Calculated properties

| Formula | Space group | System | Method | Remark | Highest optical phonon frequency at Γ [cm-1] |
|---|---|---|---|---|---|
| TaMoSi | Ima2, No. 46 | - | PBEsol | without LO-TO splitting | 454 |
| Li<sub>7</sub>TaO<sub>6</sub> | R3, No. 146 | - | r²SCAN | without LO-TO splitting | 757 |
| Ni<sub>3</sub>CuSi<sub>2</sub> | P6/mmm, No. 191 | - | MACE-MPA-0 (machine-learned potential) | without LO-TO splitting | 390 |
| Sc4AsSb2Bi | P2/m | -1.2% biaxial strain in the (001) plane | PET-OMAD-S (machine-learned potential) | without LO-TO splitting | 262 |
| Hf<sub>3</sub>Sb | Pm-3m, No. 221 | - | PBEsol | without LO-TO splitting | 160 |
| SrMgZn<sub>2</sub>Ge<sub>2</sub> | P-3m1, No. 164 | - | r²SCAN | without LO-TO splitting | 228 |
| ordered Mg<sub>0.25</sub>Cd<sub>0.25</sub>Zn<sub>0.5</sub>O | Cmmm, No. 65 | +1.5% shear strain between [010] and [001] | PBEsol | without LO-TO splitting | 541 |
| Cd<sub>5</sub>ZnSSe<sub>5</sub> | R3, No. 146 | - | HSE06 | without LO-TO splitting | 268 |
| LaPdBi<sub>2</sub> | P4/nmm, No. 129 | - | N12 | without LO-TO splitting | 135 |
| ScPd2Ag | P4/mmm | - | HSE06 | without LO-TO splitting | 207 |
| In<sub>4</sub>Ga<sub>2</sub>As<sub>3</sub>Sb<sub>3</sub> | P3m1, No. 156 | - | PBEsol | without LO-TO splitting | 241 |
| Y4Bi3Sb | Cmmm | - | PBEsol | without LO-TO splitting | 172 |
| indium(II) telluride (InTe) | Fm-3m, No. 225 | -2.4% biaxial strain in the (111) plane | MACE-MPA-0 (machine-learned potential) | without LO-TO splitting | 76 |
| ordered AlAs<sub>0.5</sub>Sb<sub>0.5</sub> | Pmn2<sub>1</sub>, No. 31 | - | PBEsol | without LO-TO splitting | 359 |
| In<sub>2</sub>AsN | P4/mmm, No. 123 | - | PET-OMat-S (machine-learned potential) | without LO-TO splitting | 234 |
| NbNi<sub>2</sub> | Immm, No. 71 | +3.6% biaxial strain in the (001) plane | vdW-DF-cx | doubtful: the differences between the cells may be largely numerical noise or rounding; without LO-TO splitting | 258 |
| NbZrCGe | P-6m2 | - | MACE-MPA-0 (machine-learned potential) | without LO-TO splitting | 508 |
| NbPdGe | P6<sub>3</sub>mc, No. 186 | - | PET-MAD-S 1.6 (machine-learned potential) | without LO-TO splitting | 236 |
| Si<sub>2</sub>Te | Cmcm, No. 63 | at 8 GPa | LDA | without LO-TO splitting | 546 |
| TaRuAgCu | Pmmm, No. 47 | - | MACE-MPA-0 (machine-learned potential) | without LO-TO splitting | 199 |
| Mg<sub>2</sub>CaBN<sub>3</sub> | P6<sub>3</sub>/mmc, No. 194 | - | r²SCAN | without LO-TO splitting | 1790 |
| BaSrMgB2O6 | Cm | - | MACE-MPA-0 (machine-learned potential) | without LO-TO splitting | 1180 |
| CoMo<sub>3</sub> | Immm, No. 71 | -0.5% uniaxial strain along [001] | PBEsol | without LO-TO splitting | 272 |
| 2H-tungsten(IV) telluride | - | +2.4% biaxial strain in the (0001) plane, other dimensions held | rVV10 | without LO-TO splitting | 225 |